## Mg3Y3PtCuAl in P-6
BEEF-vdW results
reflectance R at λ = 589 nm: 66.45 %
refractive index n (λ = 589 nm): 2.042
extinction coefficient at 589 nm: 3.886
refractive index n (λ = 193 nm): 0.810
extinction coefficient at 193 nm: 1.850

## AuBiO₂ in C2/m
MGGAC results
average electron effective mass: 0.30 m_0

## Ir₂Si in Fm3̄m
DFT-PBEsol results
DOS near EF (about ±0.2 eV): 0.832 states/eV per atom
avg. Fermi velocity vF: 6.484 10⁵ m/s
GH: 73.00 GPa
Young's modulus E in the Hill approximation: 201.4 GPa
polycrystalline Poisson's ratio ν (Hill average): 0.379
longitudinal acoustic velocity (polycrystalline average): 4.906 km s⁻¹

## NaCd₂GaO₄ in I4̄2m
DFT-HSE06 results
average electron effective mass: 0.27 m_0

## SrMoPO₂ in P4/mmm, at 16 GPa
DFT-r2SCAN results
calculated energy gap: 0.00 eV

## NaCl-type SrO
G0W0+BSE results
binding energy of the first direct exciton: 0.432 eV
optical gap (lowest bright exciton): 5.318 eV
index of refraction n at a wavelength of 589 nm accounting for electron-hole attraction: 1.970
experiment: refractive index 1.802 (long-wavelength limit, n infinity)

## ordered NaIn₀.₅Ga₀.₅Se₂ in I4̄
DFT-r2SCAN results
C13: 26.84 GPa
C33: 24.85 GPa
C44: 16.45 GPa
polycrystalline Poisson's ratio ν (Hill average): 0.361
longitudinal acoustic velocity (polycrystalline average): 3.186 km s⁻¹
isotropic aggregate VS: 1.487 km s⁻¹

## SeOI₂ in P2₁/c, at 1 GPa
rev-vdW-DF2 results
cell parameter a: 9.267 Å
b: 6.209 Å
lattice constant c: 8.005 Å
density: 5.106 g/cc
mean distance to the closest neighbouring atom: 2.182 Å
average Se-site bond length (first coordination sphere): 1.666 Å

## half-Heusler TiNiGe in F-43m
SevenNet-l3i5 (machine-learned potential) results
remark: without LO-TO splitting
highest Γ-point phonon frequency: 285 cm^-1

## SbPS in P4/nmm
r²SCAN+D3(BJ) results
ΔHf: 0.12 eV/atom

## C₁₄N₂H₆SeS in P1
PBEsol+D3(BJ) results
remark: doubtful
directionally averaged hole effective mass (harmonic mean): 0.551 m_0

## Mn₃Sn in Fm3̄m
DFT-HSE06 results
remark: not the ground state; doubtful: it includes the strain energy of another functional's geometry
relative total energy (P63/mmc phase taken as zero): 136.5 meV/atom